A film, in (100) orientation, of GeRh2 (around 11 Å in thickness) was studied in HSEsol, where its work function equals 4.65 eV. Within HSE12, a film, in (11-20) orientation, of Au2BaMg (film thickness ~14 Å, plane indexed on the ordered lattice, Cu replacing the outermost Au atoms) is found to have a work function of 2.95 eV. The (100) surface of RhPt2Zn in I4/mmm (3.8 Å film) was studied in hybrid DFT (HSE06) (remark: doubtful), where its work function equals 5.09 eV. a (001)-oriented Ge2IrPt surface in P21/m (18.6 Å thick) was studied in r²SCAN+SOC, where its work function equals 4.63 eV. Within DFT (PBEsol), the (100) surface of LaYBi in P4/nmm (9.2 Å film) is found to have a work function of 3.18 eV. Within BEEF-vdW, the (11-20) surface of RuAgCu2 in P3m1 (8.0 Å film) (remark: doubtful) is found to have a work function of 4.49 eV. The (001) surface of CrPd2Au6 in C2/m (12.1 Å film) was studied in DFT (LDA) (remark: not the ground state), where its work function equals 5.31 eV. a (110)-oriented Mo5Pt4 surface in I4/mmm (5.9 Å thick) was studied in optPBE-vdW, where its work function equals 4.65 eV. Within hybrid DFT (HSE06), a (100)-oriented IrRh3 surface in I4/mmm (5.7 Å thick) is found to have a work function of 5.00 eV. a (110)-oriented In2MgSc3 surface in P4/mmm (7.5 Å thick) was studied in DFT (r2SCAN), where its work function equals 4.02 eV. a (11-20)-oriented CaPPt surface in P63/mmc (6.0 Å thick) was studied in DFT (r2SCAN), where its work function equals 3.88 eV. Within optB88-vdW, a film, in (10-10) orientation, of RhYZn (film thickness ~12 Å, plane indexed on the ordered lattice, Ir replacing the outermost Rh atoms) is found to have a work function of 3.38 eV. Within v2-sregTM, a (110)-oriented PdRhSc2 surface in P4/mmm (11.3 Å thick) is found to have a work function of 3.97 eV. a (110)-oriented Ga2MoTi3 surface in P4/mmm (11.3 Å thick) was studied in hybrid DFT (HSE06), where its work function equals 4.53 eV. Within DFT (r2SCAN), a neutral I-on-Cu antisite defect (ICu) in a sheet of CuI (36-atom supercell) (remark: doubtful: a label or description may not fit the structure that was computed) is found to have a work function of 5.10 eV. Within DFT (LDA), a film, in (100) orientation, of Mg2Ru2Sn (film thickness ~10 Å, plane indexed on the ordered lattice, Cd replacing the outermost Mg atoms) (remark: doubtful) is found to have a work function of 4.46 eV. Within DFT (PBEsol), the (100) surface of HfZrNb2Sn2 in I4mm (4.0 Å film) is found to have a work function of 4.13 eV. Within DFT (PBEsol), a (110)-oriented Co4MnPd surface in P2/m (6.6 Å thick) is found to have a work function of 4.56 eV. Within hybrid DFT (HSE06), a (110)-oriented Ag3Al7 surface in C2/m (11.5 Å thick) is found to have a work function of 4.02 eV. Within optB88-vdW, a (10-10)-oriented Al3Ir2PdZr3 surface in P-62m (6.2 Å thick) is found to have a work function of 3.41 eV. Within DFT (r2SCAN), a (100)-oriented SbScSr surface in P4/nmm (11.3 Å thick) is found to have a work function of 3.31 eV. a (001)-oriented MoTa4 surface in I4/mmm (8.2 Å thick) was studied in DFT (PBEsol), where its work function equals 4.01 eV. Within DFT (PBEsol), a (010)-oriented C5Ta3W2 surface in Immm (8.8 Å thick) is found to have a work function of 4.02 eV. a (001)-oriented Mn3Ni2 surface in P4/mmm (7.6 Å thick) was studied in HSEsol, where its work function equals 3.86 eV.